First-principles data

Crystal, Symmetry, Theory, Elastic constant C44 [GPa], VRH Poisson's ratio, Longitudinal sound velocity v_l (polycrystalline) [km s⁻¹], Transverse sound velocity v_t of the polycrystalline aggregate [km s⁻¹], Debye temperature (elastic) [K]
rhombohedral ZnCd4Se2Te3, R3m, PET-MAD-S 1.6+D3(BJ) (machine-learned potential), 12.32, 0.347, 3.374, 1.633, 174.5